Computed values

PdRuCo₈ intermetallic [P2/m, monoclinic] was studied in PBEsol, where its shortest center-to-vertex distance in the Pd coordination polyhedron equals 2.530 angstrom and its largest Pd–ligand distance in the first coordination shell equals 2.583 angstrom.
the palladium chromium oxide PdCrO₂ [C2/m, monoclinic] was studied in PBE, where its shortest center-to-vertex distance in the Pd coordination polyhedron equals 2.027 angstrom and its largest Pd–ligand distance in the first coordination shell equals 2.027 angstrom.
PdAu3Sn2 [C2/m] was studied in PBE, where its shortest center-to-vertex distance in the Pd coordination polyhedron equals 2.783 angstrom and its largest Pd–ligand distance in the first coordination shell equals 3.469 angstrom.
PdPt₃SiGe₃ [Pm, monoclinic] was studied in PBEsol, where its shortest center-to-vertex distance in the Pd coordination polyhedron equals 2.488 angstrom and its largest Pd–ligand distance in the first coordination shell equals 3.001 angstrom.
Within rev-vdW-DF2, PdBrCl [Cc, monoclinic] is found to have a shortest center-to-vertex distance in the Pd coordination polyhedron of 2.340 angstrom and a largest Pd–ligand distance in the first coordination shell of 2.441 angstrom.
Within r2SCAN, the palladium iridium platinum germanide Pd₃IrPt₂Ge₃ [Pm, monoclinic] is found to have a shortest center-to-vertex distance in the Pd coordination polyhedron of 2.437 angstrom and a largest Pd–ligand distance in the first coordination shell of 3.157 angstrom.
Within PBE, the platinum palladium germanide Pt₃Pd₅Ge₈ [Pm, monoclinic] is found to have a shortest center-to-vertex distance in the Pd coordination polyhedron of 2.510 angstrom and a largest Pd–ligand distance in the first coordination shell of 3.027 angstrom.
Within PBEsol, Fe₂CoPd₂Ni₃ intermetallic [C2/m, monoclinic] is found to have a shortest center-to-vertex distance in the Pd coordination polyhedron of 2.536 angstrom and a largest Pd–ligand distance in the first coordination shell of 2.570 angstrom.